DFT results

| Formula | System | Method | Remark | Quadrupole coupling C_Q of ¹⁷O [MHz] | Field-gradient asymmetry η |
|---|---|---|---|---|---|
| amorphous InGaZnO4 | O atom (bonded to 2 In and 2 Zn; 2.81 Å from the defect) at an O vacancy holding two H (charge +2; as one H on metal and a hydroxyl; the missing O was bonded to 2 In, 1 Ga and 1 Zn; nearest metals Ga at 2.0 Å, In at 2.2 Å, Zn at 2.5 Å, In at 2.5 Å and Zn at 3.2 Å) | r²SCAN | such values missed their lab check; a learned potential made the glass; the sign means little, as η is near 1 | 2.15 | 0.92 |